* tetragonal ordered Hf₀.₄Ti₀.₆N (I4/mmm): RPBE+U mean density of states in a window of roughly ±0.4 eV centred on EF 0.372 states/eV per atom
* WMoTe4, P substituting for Te (site 2 of 4) in a sheet, 6.25% P: optB88-vdW mean density of states in a window of roughly ±0.4 eV centred on EF 0.269 states/eV per atom
* tetragonal ZrTiCoSi₂ (I-4m2): PBE mean density of states in a window of roughly ±0.4 eV centred on EF 0.827 states/eV per atom, spin polarization around the Fermi energy 23.47 %, highest spin magnetic moment among all atomic sites 0.680 μ_B
* trigonal TaSiC₂ (P3m1), substitutional indium on the silicon site (InSi) (site 1 of 2), 1 in 8: PBE mean density of states in a window of roughly ±0.4 eV centred on EF 0.204 states/eV per atom